DFT results

At the rev-vdW-DF2 level, an ordered monolayer of the phosphonic acid C6H7O3P (R-PO(OH)2 → RPO3H* + H*, R = phenyl, H* on a surface anion) on bare monoclinic HfO2(001) (3.79 molecules per nm², 2 per cell) (remark: includes a rearrangement of the surface) shows a mean number of adsorbate–substrate bonds of 3 per molecule and a mean d(O_mol–Hf_surf) of 2.29 Å.

At the LAK ΔSCF on r2SCAN geometries level, a Ga atom (neighbours O at 1.84, 1.88, 1.95, 1.97 and 2.09 Å; nearest metal Zn at 2.96 Å) in amorphous 2:1:2 indium-gallium-zinc oxide (pristine, quenched model 4) (remark: not checked against measurements; a learned potential made the glass) shows a ΔEB(Ga 2p) with respect to the pristine-film Ga average of -0.09 eV.

According to r2SCAN+rVV10, wurtzite AlN with B on 4.17% of the cation sites ((0001) film at +2% biaxial strain, one quasi-random Al46B2N48 cell) (remark: the same calculation in HSE06 missed its lab check) has a calculated band gap (counting any defect levels) of 4.51 eV.

At the r2SCAN+rVV10 level, wurtzite AlN with Zn on 16.7% of the cation sites and Ge on 16.7% of the cation sites (stress-free, one quasi-random Al32Zn8Ge8N48 cell) shows a Bader charge of Al (average) of 2.50 e, a Bader charge of Zn (average) of 1.11 e, a Bader charge of Ge (average) of 2.07 e and a Bader charge of N (average) of -2.20 e.

According to PBEsol, antisite disorder in Ni5Al3 (space group Cmmm) (long-range order parameter 0.76, where 1 is ordered and 0 random) (remark: a cell changed shape, which a film might not allow) has a typical Al–Al nearest-neighbor distance of 2.65 Å, a typical nearest-neighbor distance from Al to Ni of 2.40 Å and a typical Ni–Ni nearest-neighbor distance of 2.47 Å.

At the ωB97M-V//ωB97X-D3(BJ) level, the gas-phase ion-pair formation e⁻ + GeH(NH2)3 → Ge(NH2)3⁺ + H⁻ + e⁻ (remark: not checked against measurements) shows a thermodynamic energy threshold E_thr at 0 K of 8.68 eV.

According to transition-state theory on HSE06-D3(BJ)//r2SCAN+rVV10, the reaction O-H* + Hf(MeCp)2Me(OMe) → O-Hf(MeCp)2Me* + MeOH (Hf(MeCp)2Me(OMe) = methoxo(methyl)bis(methylcyclopentadienyl)hafnium) on hydroxylated monoclinic ZrO2(-111), with 4.5 bridging OH per nm² (1.33 nm² cell, gas at 10 Pa) (remark: r2SCAN+rVV10 missed its lab check on sticking probabilities; a lower path may exist) has a log10 of the reverse rate constant in s⁻¹ at 250 °C of 5.5 and a log10 of the reaction probability at 250 °C of 0.0.

At the ωB97M-V/SMD//B3LYP-D4 level, the fourth transition state in the aqueous cleavage of the Si-N bond of Si(NH2)3-NHSi(CH3)3 (a cluster model of SiCN) by water (3 further explicit waters, in pure water, associative path; at this point: Si-N breaks) shows a Si-N Wiberg bond order (bond to the leaving group) of 0.17, an intrinsic atomic orbital (IAO) charge on the Si center of 1.74 e and a leaving-nitrogen IAO charge of -0.97 e.

According to RPA@PBEsol//r2SCAN+rVV10, the reaction HF(g) → HF(surface, split or whole) on F-containing a-SiO2 with 1.4 HF/nm² adsorbed (rearranged structure) (1.45 nm² surface cell) (remark: not checked against measurements; a rebuilt layer, which a real surface needn't reach; one patch of a glass that a learned potential made) has an integral reaction energy at this coverage, averaged from zero coverage of -0.82 eV.

According to r2SCAN with semicore states, an O atom (bonded to 1 In and 2 Zn at 1.99 to 2.04 Å) in amorphous 5:1:3 indium-gallium-zinc oxide (pristine, quenched model 2) (remark: such values missed their lab check; a learned potential made the glass) has a ¹⁷O C_Q of -4.96 MHz.

According to scalar-relativistic r2SCAN, the helium–palladium neutral-atom pair in isolation (interaction energy as a fraction of the bare internuclear repulsion, lowest state identified) (remark: not checked against measurements) has a screening function Φ(R = 0.7 Å) of 0.0344, a screening function Φ(R = 0.8 Å) of 0.0235, a screening function Φ(R = 0.9 Å) of 0.0159, a screening function Φ(R = 1 Å) of 0.0106, a screening function Φ(R = 1.1 Å) of 0.00685 and a screening function Φ(R = 1.2 Å) of 0.00431.

According to LAK on r2SCAN geometries, an O atom (bonded to 2 In and 1 Zn; to 2 In, 1 Ga and 1 Zn without the defect; 3.53 Å from the defect) at an O vacancy holding two H (charge +2; as one H on metal and a hydroxyl; the missing O was bonded to 2 In and 2 Zn; nearest metals Zn at 1.9 Å, Zn at 2.0 Å, In at 2.3 Å, In at 2.7 Å and Ga at 3.5 Å) in amorphous InGaZnO4 of low density (5.24 g/cm³) (remark: such values missed their lab check; a learned potential made the glass) has a ¹⁷O C_Q of 4.42 MHz.

According to PBEsol, Cl at the interface of a Σ13 (431)[-111] symmetric tilt bicrystal of fcc Cu (1.02 solutes per nm² of boundary) (remark: the same calculation in r2SCAN missed its lab check) has a solute segregation energy from its most stable site in bulk Cu to the most favourable segregation site (negative for exothermic segregation) of -1.12 eV.

At the r2SCAN level, Rh (space group Fm-3m, cubic) (uniaxial strain εzz, z ⊥ (100), εxx = εyy = εxy = 0) (remark: not checked against measurements; run without spin, though a magnetic state lies lower at the highest stress; approximate; only a few wavevectors were tested) shows an ideal strength (true stress, limited by phonon instability) of 34.6 GPa and a tensile ε_eng at instability onset of 11.6 %.

At the PBE0-D3(BJ) level, the gas-phase reaction Ge(nacnac)2 → Ge(nacnac) + nacnac (nacnac: N,N'-dimethyl-2,4-pentanediiminato) (remark: not checked against measurements; a ground state's spin is unsure) shows a bond dissociation enthalpy, ΔH_298 of 141.3 kJ/mol and a ΔrS(298 K, 1 bar) of 226 J/(mol K).

According to r2SCAN, a free-standing (111) slab, 0.78 nm thick, of RuAl (space group Pm-3m, cubic) (thickness 9 atomic layers, two Al-terminated surfaces, plus an ordered top-side O adlayer, areal density 6.5 at./nm², T = 300 K, I ∥ [10-1], resolved by atomic-sphere weights) has a ballistic conductance projected onto layer 6 from the top (Ru), normalised to the total of 13.9 %, a ballistic conductance projected onto layer 7 from the top (Al), normalised to the total of 1.1 %, a ballistic conductance projected onto layer 8 from the top (Ru), normalised to the total of 33.4 % and a ballistic conductance projected onto layer 9 from the top (Al), normalised to the total of 3.7 %.